DFT results

According to PBEsol, a kink in the [010]-oriented step on the (100) surface of titanium nitride [Fm$\bar{3}$m] (unreconstructed, from the vicinal (13 -1 3) surface with kinks 6.3 Å apart and terraces 9.1 Å wide, mean of its two sorts of kink) (remark: the same calculation in r2SCAN+rVV10 missed its lab check) has a kink creation energy of 566 meV.

According to r2SCAN+rVV10 on rescaled PBEsol geometries, a kink in the {100}-microfaceted close-packed step (A step) on the (111) surface of aluminum [Fm$\bar{3}$m] (unreconstructed, from the vicinal (9 7 13) surface with kinks 7.1 Å apart and terraces 9.5 Å wide) (remark: this method missed its lab check; not converged with the slab's thickness or the k-mesh) has a kink creation energy of 86 meV, an average distance between independent, thermally generated kinks as estimated at 25 °C of 4.3 nm, an average distance between independent, thermally generated kinks as estimated at 200 °C of 1.5 nm and an average distance between independent, thermally generated kinks as estimated at 400 °C of 0.91 nm.

At the PBEsol level, a kink in the [1$\bar{1}$1]-oriented step on the (110) surface of tungsten [Im$\bar{3}$m] (unreconstructed, from the vicinal (13 11 -4) and (11 7 -2) surfaces with kinks 9.1 and 7.3 Å apart and terraces 9.3 and 8.7 Å wide, mean of its two sorts of kink) (remark: the same calculation in r2SCAN+rVV10 missed its lab check) shows a kink creation energy of 454 meV, an average distance between independent, thermally generated kinks as estimated at 25 °C of 6.4e+06 nm, an average distance between independent, thermally generated kinks as estimated at 200 °C of 9300 nm and an average distance between independent, thermally generated kinks as estimated at 400 °C of 340 nm.

At the LDA on rescaled PBEsol geometries level, a kink in the {100}-microfaceted close-packed step (A step) on the (111) surface of iridium [Fm$\bar{3}$m] (unreconstructed, from the vicinal (659) surface with kinks 9.5 Å apart and terraces 8.9 Å wide) (remark: the same calculation in r2SCAN+rVV10 missed its lab check; not converged with the slab's thickness or the k-mesh) shows a kink creation energy of 303 meV, an average distance between independent, thermally generated kinks as estimated at 25 °C of 18000 nm, an average distance between independent, thermally generated kinks as estimated at 200 °C of 230 nm and an average distance between independent, thermally generated kinks as estimated at 400 °C of 26 nm.